Calculated properties

ordered Mg₀.₂₅Zn₀.₇₅Se₀.₇₅Te₀.₂₅ [P3m1, #156], (112̄0) in-plane biaxial strain of +1% by HSE => computed band gap E_g 1.40 eV